r2SCAN+U predicts that MgO8V4 (Pm) has a computed band gap of the nonpolar reference structure of 0.56 eV.
DFT-r2SCAN predicts that K2NiF4-type Ba2O4Sn has a dν/dP of the highest-wavenumber mode of 12.2 cm-1/GPa, a Grüneisen constant of the highest-frequency vibration of 2.22, a lowest Grüneisen parameter among modes from 50 cm-1 upward of 0.19 and a volumetric elastic modulus of 110 GPa.